1. InSiTe<sub>3</sub> in C2/m, at 300 K: r2SCAN+rVV10 frequency at 50% cumulative lattice thermal conductivity for 100 nm grains 35 cm-1, frequency at 90% cumulative lattice thermal conductivity for 100 nm grains 71 cm-1